Within r²SCAN+rVV10, perovskite-type BaTiO3 co-doped on the Ti sublattice with 1 In and 1 Ta per 8 formula units (stress-free Cm structure, most stable atomic arrangement found) (remark: not checked against measurements) is found to have an effective coordination number of Ti of 4.9, a largest displacement of Ti from its ideal site of 0.21 Å, a mean bond length of Ta of 1.988 Å, a shortest bond of Ta of 1.937 Å, an effective coordination number of Ta of 5.9 and a largest displacement of Ta from its ideal site of 0.06 Å.